Task: estimate the r2SCAN+rVV10 result for Sr2Cu(HSeO3)2(SeO3)2 (P-1).
Answer: shear modulus 23 GPa and Young's modulus 58 GPa

Task: estimate the r²SCAN result for the (100) surface of FeB2 (iron diboride) (Pnma) (nonmagnetic calculation).
Answer: surface energy 2.85 J/m²

Task: estimate the r²SCAN result for LiAlTiO4 (Imma).
Answer: density 3.55 g/cm³, energy above competing phases 40 meV/atom and cohesive energy 6.12 eV/atom

Q: What does r²SCAN give for ScZrSb (I4/mmm) (nonmagnetic calculation)?
A: The bulk modulus is 99 GPa.

Q: What does HSEsol give for Zn3In2Te6 (R3)?
A: The volume is 31.1 Å³ per atom.

Task: estimate the r²SCAN result for a (21-30)-oriented Zr5CuSb3 surface (P63/mcm).
Answer: surface energy 1.43 J/m²

Q: What does the RPA on formation and cohesion (on r2SCAN's orbitals) give for Ca4AsBr5 (C2/m) (remark: from grey As)?
A: The formation energy by the RPA is -2.10 eV per atom.

Q: What does HSE give for pyrostilpnite silver thioantimonite?
A: The calculated band gap is 2.53 eV.
When Ag3SbS3 (R3c) is measured, the band gap is 1.77 eV (single crystal, thermal gap from intrinsic conductivity, conductivity vs temperature).

Task: estimate the r2SCAN+rVV10 result for hexagonal copper(II) sulfide.
Answer: calculated band gap 0.00 eV

Task: estimate the PBEsol+DMFT at 600 K with a fixed double counting, paramagnetic result for MnFe4Ga (P-1).
Answer: paramagnet's gap by DMFT 0.0 eV, largest instantaneous local moment along one axis by DMFT 3.32 μB and paramagnet's largest lasting local moment along one axis by DMFT 3.00 μB

Q: What does GGA-PBEsol give for La16Al13 (P-62m)?
A: The density is 5.49 g/cm³, the energy above competing phases is 16 meV/atom and the states at Fermi level is 0.73 per eV per atom.

Q: What does DFT (HSE06) give for orthorhombic perovskite CaVO3?
A: The band gap of the HSE06 run from which G0W0 starts is 1.79 eV.

Task: estimate the r²SCAN result for a (411)-oriented SrAg9Al2 surface (I41/amd).
Answer: surface energy 0.97 J/m²

Q: What does r²SCAN give for lacroixite (NaAl(PO4)F)?
A: The density is 3.32 g/cm³, the energy above competing phases is -22 meV/atom and the cohesive energy is 5.48 eV/atom.
Measurements on NaAl(PO4)F (C2/c) find a density of 3.29 g/cm³ (lacroixite, monoclinic).

Task: estimate the r²SCAN result for Fe7Ni5 (C2/m).
Answer: net moment 1.93 μB per atom

Q: What does HSE give for CuGaSnSe4 (I-4)?
A: The calculated band gap is 1.42 eV.
As measured, CuGaSnSe4 (tetragonal) has a band gap of 1.42 eV.